hexagonal RuWHfC (P-6m2), Mo<sub>W</sub> center, 1 in 8 by DFT (PBEsol) -> density of states N(E) averaged over approximately E<sub>F</sub> ± 0.4 eV 0.541 states/eV per atom
Ta5Mo3 (C2/m), Ti substituting for Ta (site 3 of 3), 1 in 15 by r2SCAN+SOC -> density of states N(E) averaged over approximately E<sub>F</sub> ± 0.4 eV 0.818 states/eV per atom
orthorhombic Cu<sub>5</sub>Pd<sub>5</sub>Y<sub>2</sub> (Pmmm), Ni<sub>Pd</sub> center (next to 4 Cu, 5 Pd and 3 Y), 1 in 10 by DFT (r2SCAN) -> density of states N(E) averaged over approximately E<sub>F</sub> ± 0.4 eV 0.336 states/eV per atom
tetragonal Sn<sub>4</sub>CoFe (I422), Sn<sub>Fe</sub><sup>×</sup> center, 24-atom cell by hybrid DFT (HSE06) -> density of states N(E) averaged over approximately E<sub>F</sub> ± 0.4 eV 0.324 states/eV per atom, spin polarisation near the Fermi level 4.01 %, largest on-site spin moment 2.925 Bohr magnetons
trigonal PtHfGe (P31m), Ir<sub>Pt</sub> center, 1 in 9 by DFT (PBEsol) (remark: doubtful: the cells may differ in a second way, such as a distortion that only some of them made, so their differences needn't come from the stated change) -> density of states N(E) averaged over approximately E<sub>F</sub> ± 0.4 eV 0.398 states/eV per atom
tetragonal Pt<sub>2</sub>CuTi<sub>3</sub> (P4/mmm) by vdW-DF3-opt1 -> density of states N(E) averaged over approximately E<sub>F</sub> ± 0.4 eV 1.109 states/eV per atom
tetragonal RhFeSe<sub>2</sub> (P-4m2) by HSE06+D3(BJ) -> density of states N(E) averaged over approximately E<sub>F</sub> ± 0.4 eV 0.361 states/eV per atom
tetragonal CoRh<sub>4</sub>V<sub>4</sub> (I4/mmm), Au<sub>Rh</sub> center, 1 in 12 by HISS -> density of states N(E) averaged over approximately E<sub>F</sub> ± 0.4 eV 0.458 states/eV per atom
Sr3ScIn12 (P4/mmm) by mTASK -> density of states N(E) averaged over approximately E<sub>F</sub> ± 0.4 eV 0.439 states/eV per atom
monoclinic Al<sub>2</sub>GaAu<sub>3</sub> (P2<sub>1</sub>/m) by DFT (r2SCAN) -> density of states N(E) averaged over approximately E<sub>F</sub> ± 0.4 eV 0.256 states/eV per atom
enargite-type Cu<sub>3</sub>SbS<sub>4</sub>, Be<sub>Cu</sub> center (site 2 of 2), 1 in 12 by WC -> density of states N(E) averaged over approximately E<sub>F</sub> ± 0.4 eV 0.397 states/eV per atom
Ag3CuZn12 (P4/mmm) by LAK -> density of states N(E) averaged over approximately E<sub>F</sub> ± 0.4 eV 0.246 states/eV per atom
rhombohedral Ti<sub>3</sub>Nb<sub>2</sub>Hf<sub>2</sub>C<sub>7</sub> (R-3m), Zr<sub>Hf</sub> center, 16.7% Zr by N12 -> density of states N(E) averaged over approximately E<sub>F</sub> ± 0.4 eV 0.236 states/eV per atom
Ag3Al5 (P2/m), neutral Ag-on-Al antisite (next to 3 Ag and 9 Al), 32-atom cell by DFT-LDA -> density of states N(E) averaged over approximately E<sub>F</sub> ± 0.4 eV 0.312 states/eV per atom
tetragonal ordered LaGa<sub>0.5</sub>Al<sub>3.5</sub> (P4mm) by DFT-LDA -> density of states N(E) averaged over approximately E<sub>F</sub> ± 0.4 eV 0.451 states/eV per atom
tetragonal NiNa<sub>2</sub>KO<sub>2</sub> (I4/mmm), Fe<sub>Ni</sub> center, 1 in 5 by optB88-vdW -> density of states N(E) averaged over approximately E<sub>F</sub> ± 0.4 eV 0.460 states/eV per atom, spin polarisation near the Fermi level -98.04 %, net spin magnetization integrated over the cell 7 Bohr magnetons, largest on-site spin moment 2.720 Bohr magnetons
cubic ZnRhHfSc (F-43m), Hf<sub>Zn</sub><sup>×</sup> center, 32-atom cell by r2SCAN+SOC -> density of states N(E) averaged over approximately E<sub>F</sub> ± 0.4 eV 0.708 states/eV per atom
cubic Ag<sub>5</sub>Ca (F-43m), V<sub>Ca</sub><sup>×</sup> center, 24-atom cell by AM05 (remark: doubtful) -> density of states N(E) averaged over approximately E<sub>F</sub> ± 0.4 eV 0.299 states/eV per atom
triclinic Ni<sub>7</sub>Co<sub>4</sub>Fe (P-1) by DFT (r2SCAN) -> density of states N(E) averaged over approximately E<sub>F</sub> ± 0.4 eV 0.833 states/eV per atom, spin polarisation near the Fermi level -67.53 %, largest on-site spin moment 3.079 Bohr magnetons
AgCu2Al (P4mm), neutral Cu vacancy (9-fold site), 32-atom cell by BEEF-vdW -> density of states N(E) averaged over approximately E<sub>F</sub> ± 0.4 eV 0.274 states/eV per atom
cubic Ag<sub>3</sub>AsSe<sub>4</sub> (P-43m) by r2SCAN+SOC -> density of states N(E) averaged over approximately E<sub>F</sub> ± 0.4 eV 0.381 states/eV per atom
trigonal La<sub>2</sub>BaSe<sub>3</sub> (P-3m1) by BLYP -> density of states N(E) averaged over approximately E<sub>F</sub> ± 0.4 eV 0.556 states/eV per atom
rhombohedral ScYSe<sub>2</sub> (R-3m) by DFT (r2SCAN) -> density of states N(E) averaged over approximately E<sub>F</sub> ± 0.4 eV 0.547 states/eV per atom
trigonal ordered ZrSb<sub>0.5</sub>As<sub>0.25</sub>P<sub>0.25</sub> (P-3m1), V<sub>As</sub><sup>×</sup> center, 32-atom cell by DFT-LDA -> density of states N(E) averaged over approximately E<sub>F</sub> ± 0.4 eV 0.479 states/eV per atom